Computed values

With TASK, we obtain for an O vacancy with added 2 F near the interface of monoclinic HfO2(001) on amorphous SiO2 (2.5 Å into the monoclinic HfO2 from interface 1) (remark: one site in one model; the same calculation in HSE06 missed its lab check) a Fermi level above the monoclinic HfO₂ VBM at which charge states +1 and 0 have equal formation energy of 0.27 eV.